Calculated properties

With ωB97M-V//ωB97X-D3(BJ), we obtain for the gas-phase reaction Si(CH3)3(OCH3) + cyclo[OSiH2OSiH2OSiH2OSiH2] → Si(CH3)3(OSiH2OSiH2OSiH2OSiH2OCH3) (second reactant: a molecular model of a siloxane ring of four Si; surface modeled: silica) (remark: not checked against measurements) a 298 K activation enthalpy for the singlet channel measured from the separated-reactant asymptote of 94.8 kJ mol⁻¹.
With ωB97M(2)//PBE0-D3(BJ), we obtain for the gas-phase reaction FeCp2 + H2O → FeCp(OH) + CpH (remark: not checked against measurements; the saddle lies below the separated products; far from the other functionals; the products need a change of spin; the barrier from the reactants' complex may be much higher) an enthalpy of activation, ΔH‡, at T = 298 K for a single step, with separated reactants as the zero of enthalpy of 316.8 kJ mol⁻¹.
With PBE0-D3(BJ)//ωB97X-D3(BJ), we obtain for the exchange reaction GeCl$_4$(g) + Si$_2$H$_6$(g) → GeHCl$_3$(g) + SiH$_3$SiH$_2$Cl(g) (remark: not checked against measurements) a 298 K activation enthalpy for the singlet channel measured from the separated-reactant asymptote of 155.2 kJ mol⁻¹.
With ωB97M-V//PBE0-D3(BJ), we obtain for the gas-phase reaction ZnH2 + NH3 → ZnH(NH2) + H2 (remark: not checked against measurements; the barrier from the reactants' complex may be much higher) an enthalpy of activation, ΔH‡, at T = 298 K for a single step, with separated reactants as the zero of enthalpy of 103.1 kJ mol⁻¹, a one-step free-energy barrier at T = 298 K and p = 1 bar, measured from the isolated reactants of 137 kJ mol⁻¹, a one-step free-energy barrier at T = 500 K and p = 1 bar, measured from the isolated reactants of 160 kJ mol⁻¹ and a one-step free-energy barrier at T = 700 K and p = 1 bar, measured from the isolated reactants of 182 kJ mol⁻¹.
With CCSD(T)//ωB97X-D3(BJ), we obtain for the protonolysis reaction HfF$_4$(g) + HCOOH(g) → Hf(HCOO)F$_3$(g) + HF(g) (remark: the same calculation in ωB97M-V missed its lab check on activation energies; the saddle lies below the separated products; its basis overbinds saddles with such heavy atoms, so the barrier is probably too low) a 298 K activation enthalpy for the singlet channel measured from the separated-reactant asymptote of -22.9 kJ mol⁻¹.
Calculations on the gas-phase reaction NbH5 + H2O → NbH4(OH) + H2 with ωB97M-V (remark: not checked against measurements; the reactants first form a complex; the barrier from the reactants' complex may be much higher) yield an enthalpy of activation, ΔH‡, at T = 298 K for a single step, with separated reactants as the zero of enthalpy of -62.0 kJ mol⁻¹, a one-step free-energy barrier at T = 298 K and p = 1 bar, measured from the isolated reactants of -18 kJ mol⁻¹, a one-step free-energy barrier at T = 500 K and p = 1 bar, measured from the isolated reactants of 12 kJ mol⁻¹, a one-step free-energy barrier at T = 700 K and p = 1 bar, measured from the isolated reactants of 42 kJ mol⁻¹ and a ΔS$_{act}$ at 298 K, 1 bar (one step, reactants at infinite separation) of -147 J/(mol K).
Calculations on the gas-phase reaction AlH2(OiPr) → AlH2(OH) + propene with ωB97M(2)//PBE0-D3(BJ) (remark: not checked against measurements) yield a one-step enthalpic barrier at 298 K of 260.7 kJ mol⁻¹.
With ωB97M(2)//PBE0-D3(BJ), we obtain for the gas-phase reaction Ir(iPr-amd)(chd) + H2 → IrH(chd) + HiPr-amd (chd: 1,3-cyclohexadiene, iPr-amd: N,N'-diisopropylacetamidinato) (remark: not checked against measurements; the saddle lies below the separated products; oxidative addition wasn't searched) an enthalpy of activation, ΔH‡, at T = 298 K for a single step, with separated reactants as the zero of enthalpy of 53.7 kJ mol⁻¹.
Calculations on the gas-phase reaction ZnCl(NEt2) → ZnHCl + EtN=CHMe with PBE0-D3(BJ) (remark: not checked against measurements) yield a one-step enthalpic barrier at 298 K of 174.1 kJ mol⁻¹ and a one-step entropy change on activation at 298 K and 1 bar of 1 J/(mol K).
With PBE0-D3(BJ)//ωB97X-D3(BJ), we obtain for the protonolysis reaction WO$_2$Cl$_2$(g) + HCOOH(g) → WO$_2$(HCOO)Cl(g) + HCl(g) (remark: the same calculation in ωB97M-V missed its lab check on activation energies; a lower saddle may exist) a 298 K activation enthalpy for the singlet channel measured from the separated-reactant asymptote of 31.0 kJ mol⁻¹.
With ωB97M-V//ωB97X-D3(BJ), we obtain for the exchange reaction Ga(CH$_3$)$_3$(g) + SiH$_2$Cl$_2$(g) → Ga(CH$_3$)$_2$Cl(g) + SiH$_2$ClCH$_3$(g) (remark: not checked against measurements) a 298 K activation enthalpy for the singlet channel measured from the separated-reactant asymptote of 90.1 kJ mol⁻¹.
With PBE0-D3(BJ), we obtain for the gas-phase reaction Al(iPr-amd)I2 → Al(CH3)I2 + CH3CH(CH3)NC(CH3)NCHCH3 (iPr-amd: N,N'-diisopropylacetamidinate) (remark: the same calculation in ωB97M-V missed its lab check on main-group barriers; the saddle lies below the separated products; a bond opens before this saddle, over an unknown barrier) an enthalpy barrier at 298 K for one step of 255.1 kJ mol⁻¹ and an activation entropy of an individual reaction step at 298 K and 1 bar of -23 J/(mol K).
Calculations on the gas-phase reaction Zr(NMe2)3(NEtMe) → Zr(NHMe)(NMe2)3 + C2H4 with ωB97M-V//PBE0-D3(BJ) (remark: not checked against measurements) yield a one-step enthalpic barrier at 298 K of 274.0 kJ mol⁻¹, a single-step Gibbs free energy barrier at 298 K and 1 bar of 274 kJ mol⁻¹, a single-step Gibbs free energy barrier at 500 K and 1 bar of 275 kJ mol⁻¹ and a single-step Gibbs free energy barrier at 700 K and 1 bar of 275 kJ mol⁻¹.
Calculations on the gas-phase reaction AlCl2(NHEt) → AlCl2(NH2) + C2H4 with ωB97M(2)//PBE0-D3(BJ) (remark: not checked against measurements) yield a one-step enthalpic barrier at 298 K of 323.3 kJ mol⁻¹.
Calculations on the gas-phase reaction GeBr4 + NH3 → GeBr3(NH2) + HBr with CCSD(T)//PBE0-D3(BJ) (remark: not checked against measurements; the barrier from the reactants' complex may be much higher) yield an enthalpy of activation, ΔH‡, at T = 298 K for a single step, with separated reactants as the zero of enthalpy of 68.5 kJ mol⁻¹.
Calculations on the gas-phase protolysis Pt(CH3)2(cod) + HI → Pt(CH3)(cod)I + CH4 (cod: 1,5-cyclooctadiene) with PBE0-D3(BJ)//ωB97X-D3(BJ) (remark: the same calculation in ωB97M-V missed its lab check on activation energies) yield a 298 K activation enthalpy for the singlet channel measured from the separated-reactant asymptote of 6.8 kJ mol⁻¹.
With r2SCAN-D4//PBE0-D3(BJ), we obtain for the gas-phase reaction Ti(N(CH3)2)2Cl2 → TiH(N(CH3)2)Cl2 + CH3NCH2 (remark: the same calculation in ωB97M-V missed its lab check on main-group barriers; the saddle lies below the separated products) an enthalpy barrier at 298 K for one step of 205.0 kJ mol⁻¹.
With r2SCAN-D4//ωB97X-D3(BJ), we obtain for the gas-phase abstraction Cu(acac)2 + CH3 → Cu(CH3C(O)CHC(CH2)O)(acac) + CH4 (acac: acetylacetonate) (remark: the same calculation in ωB97M-V missed its lab check on activation energies) an activation enthalpy at 298 K relative to the separated reactants on the triplet surface of 21.8 kJ mol⁻¹.
Calculations on the gas-phase oxidative addition WCp2 + HCl → WHCp2Cl with PBE0-D3(BJ)//ωB97X-D3(BJ) (remark: the same calculation in ωB97M-V missed its lab check on activation energies; strong spin-orbit coupling is left out) yield a 298 K activation enthalpy for the singlet channel measured from the separated-reactant asymptote of 18.8 kJ mol⁻¹.
With CCSD(T)//ωB97X-D3(BJ), we obtain for the metathesis reaction SiHCl3 + AlCl3 → SiCl4 + AlHCl2 in the gas phase (remark: not checked against measurements) a 298 K activation enthalpy for the singlet channel measured from the separated-reactant asymptote of 90.9 kJ mol⁻¹.
Calculations on the gas-phase reaction SbH2(OiPr) → SbH3 + Me2CO with ωB97M-V//PBE0-D3(BJ) (remark: not checked against measurements) yield a one-step enthalpic barrier at 298 K of 216.7 kJ mol⁻¹, a single-step Gibbs free energy barrier at 298 K and 1 bar of 219 kJ mol⁻¹, a single-step Gibbs free energy barrier at 500 K and 1 bar of 219 kJ mol⁻¹ and a single-step Gibbs free energy barrier at 700 K and 1 bar of 220 kJ mol⁻¹.
With PBE0-D3(BJ), we obtain for the gas-phase reaction Sn(tBu)Cl3 → SnHCl3 + Me2C=CH2 (remark: not checked against measurements) a one-step enthalpic barrier at 298 K of 309.6 kJ mol⁻¹ and a one-step entropy change on activation at 298 K and 1 bar of 0 J/(mol K).
Calculations on the bimolecular oxidative-addition reaction between Ru(C$_6$H$_6$)(g) and NH$_3$(g) producing RuH(C$_6$H$_6$)(NH$_2$)(g) with ωB97M-V//ωB97X-D3(BJ) (ωB97X-V for some structures) (remark: this method missed its lab check on activation energies) yield an activation enthalpy at 298 K relative to the separated reactants on the triplet surface of 19.4 kJ mol⁻¹.
Calculations on the exchange reaction MoOCl$_4$(g) + SiH(CH$_3$)$_3$(g) → MoH(O)Cl$_3$(g) + SiCl(CH$_3$)$_3$(g) with PBE0-D3(BJ)//ωB97X-D3(BJ) (remark: not checked against measurements) yield a 298 K activation enthalpy for the singlet channel measured from the separated-reactant asymptote of 40.4 kJ mol⁻¹.